First-principles data

| Formula | Case | Theory | Remark | ΔEB(Cl 2p3/2) relative to Mo-bonded Cl in MoOCl4 gas with the surface's pre-adsorption work function added [eV] |
|---|---|---|---|---|
| O(2×1)/Mo(110) with threefold-hollow adsorption at θ_O = 0.5 | Cl atom (in Cl3MoO; bonded to Mo) of reacted MoOCl4 (split into Cl3MoO (on Mo and O) and Cl (on Mo)), at a coverage of 0.89/nm² | PBEsol ΔSCF on r2SCAN+rVV10 geometries | not checked against measurements; other products may be lower | -3.16 |